HSE06 hybrid DFT gives a (10-10)-oriented film of GdPdSb (about 8 Å thick, with platinum in place of the outermost palladium) a D(E) averaged from about 0.2 eV below to about 0.2 eV above E_F of 0.263 states/eV per atom, a spin polarization ratio near the Fermi energy of 37.19 % and a highest spin magnetic moment among all atomic sites of 7.199 Bohr magnetons. MACE-MPA-0 (machine-learned potential) predicts that Cd(Tl) in Tl2ReCl6 [Fm-3m, No. 225] (1 out of 8) (remark: not the ground state; doubtful: the cell's symmetry or starting geometry may have kept it from a lower structure) has a substitutional energy of 1.7 eV.